crystal; space group; system; method; remark; result
antiferrodistortive SrTiO3; -; substitutional Ir on the Ti site, total magnetic moment 1 μB for q = 0 and 0 μB for q = -1; r2SCAN; "the carrier changes its orbital on the way; depends on the cell's size; may include a distortion of the host itself; such barriers missed their lab check, and real ones can be far lower"; "classical e⁻ capture barrier (CCD curve crossing, q_initial = 0) 0.06 eV; Marcus electron-capture barrier, q = 0 0.06 eV; Marcus hole-capture barrier, q = -1 0.14 eV"
monoclinic HfO2; P21/c; W on Hf's site next to a vacancy of O, on the O site with 3 Hf neighbours at a mean 2.08 Å, net spin 2 μB at charge 0 and 3 μB at charge -1, in a metastable form at charge 0; r2SCAN; "the host also self-traps holes; from an extrapolated curve; such barriers missed their lab check, and real ones can be far lower"; classical hole-capture energy barrier from the crossing of the configuration-coordinate curves, initial charge -1 1.99 eV